compound, symmetry, theory, result
K3AgCu2F9, P-1, r2SCAN+U, mean Bader charge (K) 0.90 e; mean Bader charge (Ag) 1.20 e; mean Bader charge (Cu) 1.46 e; mean Bader charge (F) -0.76 e
Y3Mg2Cu3, P6_3/mcm, DFT-r2SCAN, volume 21.3 Å³ per atom
LiV(HPO4)2, P21212, r2SCAN+U, effective density of valence states at 300 K 7.2e+19 per cm³; distance to the next valence band of its spin 0.13 eV; distance to the valence top of the other spin 1.62 eV
Co3(PO4)2·H2O, P21/c, r2SCAN+U, largest spin moment within a sphere 2.62 μB; mean spin splitting in the top 1 eV of filled states 0.010 eV; mean spin splitting in the bottom 1 eV of empty states 0.003 eV
NaInSn2I6, R3, r2SCAN+rVV10, volume 41.3 Å³ per atom
Mg4Sb2O9, P-1, r2SCAN shifted to the HSE06 gap, onset of direct absorption at 1 per μm 4.46 eV; calculated onset above band gap 0.24 eV; onset of direct absorption at 10 per μm 5.80 eV; direct absorption at 589 nm 0.00 per μm; efficiency of an ideal solar cell 0.5 μm thick by direct absorption 0.0 %
Nb2V4Mo3, C2/m, DFT-r2SCAN, resistivity times mean free path along worst axis 8.74 ×10⁻¹⁶ Ω m²; spin polarisation of current 14 %
C5H8N4OS, P2_1/c, r2SCAN + spin-orbit coupling, valence spin splitting 0.00 meV; valence spin splitting coefficient α 0.00 eV Å; conduction spin splitting 0.00 meV; conduction spin splitting coefficient α 0.00 eV Å